Calculated properties

At the GGA-PBE level, CsKF2 (P4/mmm) shows a me* of 0.50 m0.

According to GGA-PBE, tetragonal Pb3HfZrO7 (I4mm, no. 107) has a theoretical Eg^dir of 1.997 eV.

At the LDA (VWN) level, AgAu2Sn (F-43m) shows an electronic density of states near the Fermi level (within about 0.2 eV) of 0.265 states/eV per atom and an average electron speed at the Fermi level of 9.628 10⁵ m/s.

At the GGA-PBEsol level, Ag2Ga2SeS3 (P1) (P1 order with 58% unlike pairs) shows a volumetric mass density of 5.062 g/cm3, a mean nearest-neighbour distance of 2.335 Å, a length of lattice vector a of 6.745 Å, a b-axis lattice constant of 6.801 Å and a unit-cell parameter c of 7.935 Å.

According to optB86b-vdW, CdCuO2 (R3m) (+0.5% uniaxial strain along [0001]) has a mean atomic volume of 13.8 Å³ per atom.

According to GFN1-xTB (tight binding), tetragonal Ga3PAs2 (I-4m2, no. 119) (in the unit cell of In3PAs2) has a C44 of 26.21 GPa, a Poisson's ratio (Voigt–Reuss–Hill average) of 0.153, a longitudinal sound speed in the polycrystalline material of 3.876 km s⁻¹, a transverse wave speed cT in a polycrystalline solid of 2.480 km s⁻¹ and a θD from elastic constants of 268.7 K.

According to GGA-PBE, ε-Ag3Sn (+0.8% [001] uniaxial strain) has an electronic density of states near the Fermi level (within about 0.2 eV) of 0.296 states/eV per atom, an E(ε) − E(0) of 0.251 meV/atom and a uniaxial stress σ (positive in tension) of 0.282 GPa.

According to GGA-PBE, CsRbFe4As4 (Cmmm) (-1.2% biaxial strain in the (100) plane) has a DOS at EF of 0.852 states/eV per atom, a spin polarization near the Fermi level of -71.03 %, a maximum local spin moment of 0.947 μB, an E(ε) − E(0) of 1.886 meV/atom and an avg. in-plane stress (+ = tension) of -1.216 GPa.

At the GGA-PBE level, tetragonal Ba2ZrSnO6 (P4/mmm, no. 123) ((001) biaxial strain, ε = +2.4%) (remark: doubtful) shows a reciprocal of the direction-averaged inverse hole effective mass of 1.235 m0.

According to HSE, rhombohedral SnZrO3 (R3m, no. 160) ((0001) biaxial strain, ε = -0.5%) has a theoretical Eg^dir of 3.693 eV.

At the GGA-PBE level, CsCl-type FeSi shows an average electron speed at the Fermi level of 2.018 10⁵ m/s.

According to GGA-PBE, orthorhombic MgZn3O4 (Pmm2, no. 25) ((001) biaxial strain, ε = -0.75%) has a lowest Γ-point phonon frequency excluding acoustic modes (imaginary reported as negative) of 90.93 cm^-1.

According to DFT-LDA, monoclinic Nb3AsP2 (Cm, no. 8) (Cm-type order, 25% pairs of dissimilar atoms) (remark: doubtful: it includes the strain energy of another functional's geometry) has a relative energy taking the Cm atomic ordering with 42% unlike-species pairs as zero of -4.248 meV/atom.

According to GGA-PBE, hexagonal LiB (P63/mmc, no. 194) (under +6.75% shear between [0001] and [1-100]) has an electronic density of states near the Fermi level (within about 0.2 eV) of 0.143 states/eV per atom, an E(ε) − E(0) of 1.058 meV/atom and a shear stress of 0.454 GPa.

At the r²SCAN level, ZrNbTi2Si4 (Pmm2) (remark: doubtful: it includes the strain energy of another functional's geometry) shows an E_f of -0.47 eV per atom.

At the GGA-PBE level, monoclinic Ti2CrN3 (C2/m, no. 12) shows a magnetic moment of 0.24 μB/atom.